Simulation summary

1. originally adsorbate-free amorphous Al$_2$O$_3$ following oxygen-to-bromine exchange (0.9 O removed per nm², 2 Br added per O removed), lateral cell area of 1.11 nm²: r2SCAN+rVV10 (remark: a rebuilt layer, which a real surface needn't reach; from a provisional projection; one patch of a glass that a learned potential made) mean Br-Al ICOHP (added Br bonded to 1 Al) -7.31 eV, mean Br-Al bond order ICOBI (added Br bonded to 1 Al) 0.98